Simulation summary

LiMgNdHg (space group F4̄3m, #216) | PBEsol (remark: not the ground state) | calculated energy band gap 0.00 eV
Ag₃NO₄ (space group P4̄3n, #218) | r²SCAN | calculated energy band gap 0.19 eV
SrSn6N8 (space group Imm2) | HSE06@PBE | calculated energy band gap 2.64 eV
AuBi₃ (space group P4/mmm, #123) | PBEsol | calculated energy band gap 0.00 eV
Al₆N₅P (space group P3m1, #156), +1% equibiaxial strain in (0001) | RPBE | calculated energy band gap 0.00 eV
ordered MgSe₀.₇₅Te₀.₂₅ (space group Cm, #8), +3% equibiaxial strain in (001) | HSEsol | calculated energy band gap 2.81 eV
GeSi3O8 (space group C2), -2% uniaxial strain along [001] | SCAN | calculated energy band gap 5.41 eV
wurtzite carborundum | LDA | calculated energy band gap 2.13 eV; vs experiment: band gap 3.33 eV (2H, indirect)
Nb2Ti6Si7Ge (space group Pmmm), at 6 GPa | optB88-vdW | calculated energy band gap 0.00 eV
collinsite (Ca₂MgH₄P₂O₁₀), -2% equibiaxial strain in (001) | PBE0@PBE | calculated energy band gap 8.45 eV
CoNiAl₂ (space group P2₁, #4), -3% [100] uniaxial strain, lateral dimensions fixed | AM05 | calculated energy band gap 0.00 eV
ZrGeSi2N4O2 (space group P1) | HSE06 | calculated energy band gap 4.66 eV
t-hafnium dioxide, under biaxial strain of +4.5% in the (001) plane, other dimensions fixed | PBEsol | calculated energy band gap 3.83 eV; vs experiment: unstrained HfO2 (phase not stated): band gap 5.8 eV
IrCo₃Si₄ (space group R3, #146), under +3% shear between [0001] and [11̄00] | HSE06 (remark: doubtful: the step to a band edge, which was taken from another method's bands, may not hold here) | calculated energy band gap 0.17 eV
Ta₅NbN₆ (space group P6̄, #174), +2.4% [112̄0] uniaxial strain, lateral dimensions fixed | PBEsol | calculated energy band gap 0.00 eV
Ge₂SbInTe₅ (space group P3m1, #156) | HSE06 | calculated energy band gap 0.38 eV
Be₂AlN₂Cl (space group P6̄m2, #187) | HSE06 | calculated energy band gap 2.07 eV
SbScO₃ (space group P4mm, #99) | LDA | calculated energy band gap 0.61 eV
Sc2ZrAs2Se2 (space group Pmmm), +1.5% biaxial strain in the (010) plane | PBEsol | calculated energy band gap 0.00 eV
HfAuGe (space group P-62m), at 2 GPa | PBE | calculated energy band gap 0.00 eV
ordered Ba₂Mg₀.₅Zn₀.₅As₂ (space group I222, #23) | PBE+D3(BJ) | calculated energy band gap 0.72 eV
molybdenum iron boride (Mo₂FeB₂) (space group P4/mbm, #127) | PBEsol | calculated energy band gap 0.00 eV
SnPI (space group Cm, #8), under +1.12% shear between [010] and [001] | r²SCAN | calculated energy band gap 0.54 eV
In₅BP₆ (space group Cm, #8) | HSE06@PBE | calculated energy band gap 1.26 eV